Simulation summary

formula, space group, case, method, remark, result
Ga6P2AsSb3, P3m1, on the lattice of Al6P2AsSb3, PBEsol, -, VRH shear modulus G 36.00 GPa; Young's modulus E in the Hill approximation 89.10 GPa; elastic stiffness constant C11 108.1 GPa; elastic stiffness constant C12 34.19 GPa; elastic stiffness constant C13 23.49 GPa; elastic stiffness constant C33 131.1 GPa
MgZrRuRh, P-42m, -, MACE-MPA-0 (machine-learned potential), -, VRH shear modulus G 67.63 GPa; Young's modulus E in the Hill approximation 176.2 GPa; elastic stiffness constant C11 239.5 GPa; elastic stiffness constant C12 111.3 GPa; elastic stiffness constant C13 95.44 GPa; elastic stiffness constant C33 253.3 GPa
CaZrN2O8, No. 147, -, r²SCAN, -, VRH shear modulus G 33.78 GPa; Young's modulus E in the Hill approximation 86.31 GPa; elastic stiffness constant C11 109.1 GPa; elastic stiffness constant C12 33.49 GPa; elastic stiffness constant C13 46.10 GPa
Sc4InSnC2, P-6m2, on the lattice of Ti4InSnC2, PET-OMAD-S (machine-learned potential), -, VRH shear modulus G 84.86 GPa; Young's modulus E in the Hill approximation 221.3 GPa; elastic stiffness constant C11 274.3 GPa; elastic stiffness constant C12 147.8 GPa; elastic stiffness constant C13 125.6 GPa; elastic stiffness constant C33 352.8 GPa
Zr2InB, No. 166, -, MACE-MPA-0 (machine-learned potential), -, VRH shear modulus G 29.55 GPa; Young's modulus E in the Hill approximation 78.10 GPa; elastic stiffness constant C11 125.5 GPa; elastic stiffness constant C12 54.90 GPa; elastic stiffness constant C13 44.97 GPa; elastic stiffness constant C33 117.5 GPa
RbNaZnO2, No. 15, -, MACE-MPA-0 (machine-learned potential), -, VRH shear modulus G 16.57 GPa; Young's modulus E in the Hill approximation 44.68 GPa; Hill-averaged Poisson ratio 0.348; polycrystalline longitudinal elastic wave velocity vl 4.152 km s⁻¹; transverse elastic wave velocity in the polycrystal 2.003 km s⁻¹; Debye temperature ΘD from the average sound velocity 263.0 K
Ca2Ni3Ga, No. 166, -, SevenNet-l3i5 (machine-learned potential), -, VRH shear modulus G 37.36 GPa; Young's modulus E in the Hill approximation 98.03 GPa; elastic stiffness constant C11 139.1 GPa; elastic stiffness constant C12 56.83 GPa; elastic stiffness constant C13 60.25 GPa; elastic stiffness constant C33 149.3 GPa
Ti6Ga2S, No. 225, -, r²SCAN, -, VRH shear modulus G 51.18 GPa; Young's modulus E in the Hill approximation 134.7 GPa; elastic stiffness constant C11 170.8 GPa; elastic stiffness constant C12 97.12 GPa; elastic stiffness constant C44 63.76 GPa; Hill-averaged Poisson ratio 0.316
Mg2ScAu2Ga2, R-3m, -, PET-OMat-S (machine-learned potential), -, VRH shear modulus G 38.10 GPa; Young's modulus E in the Hill approximation 98.23 GPa; elastic stiffness constant C11 154.2 GPa; elastic stiffness constant C12 70.81 GPa; elastic stiffness constant C13 44.75 GPa; elastic stiffness constant C33 97.66 GPa
IrNi6, No. 166, -, SevenNet-l3i5 (machine-learned potential), -, VRH shear modulus G 91.62 GPa; Young's modulus E in the Hill approximation 242.4 GPa; elastic stiffness constant C11 407.3 GPa; elastic stiffness constant C12 200.3 GPa; elastic stiffness constant C13 118.9 GPa; elastic stiffness constant C33 374.4 GPa
TaCrNi6, No. 25, -, PET-OMat-S (machine-learned potential), -, VRH shear modulus G 90.14 GPa; Young's modulus E in the Hill approximation 236.2 GPa; Hill-averaged Poisson ratio 0.310; polycrystalline longitudinal elastic wave velocity vl 5.595 km s⁻¹; transverse elastic wave velocity in the polycrystal 2.935 km s⁻¹; Debye temperature ΘD from the average sound velocity 431.7 K
CrMn2Ir, No. 225, -, PET-OMat-S (machine-learned potential), doubtful: the cell is unstable against strain in DFT, VRH shear modulus G 67.73 GPa; Young's modulus E in the Hill approximation 181.4 GPa; elastic stiffness constant C11 228.0 GPa; elastic stiffness constant C12 168.6 GPa; elastic stiffness constant C44 116.5 GPa; Hill-averaged Poisson ratio 0.340